Calculated properties

[DFT-PBE] SrZrGaSb (space group Amm2, #38), (010) facet, 4.2 Å slab: surface formation energy = 1.1 J/m2
[DFT-PBEsol] hcp Pd (space group P6₃/mmc, #194), (101̄0) facet, 7.1 Å slab: surface formation energy = 1.7 J/m2; vs expt.: Pd (fcc, Fm-3m): mean surface energy 2.1 J/m²